Computed values

Within DFT-r2SCAN, Al4 Co3 Ni5 (space group P3m1) is found to have a volume per atom of 11.4 Å³/atom.

TaAsSe (space group P4/nmm) was studied in MACE-MPA-0 (machine-learned potential), where its volume per atom equals 18.1 Å³/atom.